DFT results

[DFT-HSE06] EuCu4P3 (space group P4/mmm): average DOS within approximately ±0.2 eV of the Fermi level = 0.216 states/eV per atom, spin polarization near the Fermi level = -1.48 %, GH = 58.49 GPa, E_Hill = 146.6 GPa, elastic modulus C11 = 184.5 GPa, elastic modulus C12 = 39.14 GPa
[DFT (LDA)] Ti3MoSi2 (space group Fmm2): average DOS within approximately ±0.2 eV of the Fermi level = 0.783 states/eV per atom
[r2SCAN+rVV10] Pb3HgSe4 (space group P4/mmm): average DOS within approximately ±0.2 eV of the Fermi level = 0.111 states/eV per atom
[optPBE-vdW] ordered BaMnRhAs1.5P0.5 (space group C2), pressure: 4.5 GPa: average DOS within approximately ±0.2 eV of the Fermi level = 0.549 states/eV per atom
[DFT-HSE06] Mg2Y3Al (space group P-3m1): average DOS within approximately ±0.2 eV of the Fermi level = 0.663 states/eV per atom
[DFT-HSE06] Ta7Co (space group Pm-3): average DOS within approximately ±0.2 eV of the Fermi level = 0.563 states/eV per atom
[DFT (LDA)] CeIr3B (space group Pm-3m): average DOS within approximately ±0.2 eV of the Fermi level = 2.585 states/eV per atom, largest single-site spin moment (m_max) = 0.001 Bohr magnetons
[SCAN+rVV10] YAlCu2O2Se2 (space group P4mm): average DOS within approximately ±0.2 eV of the Fermi level = 0.059 states/eV per atom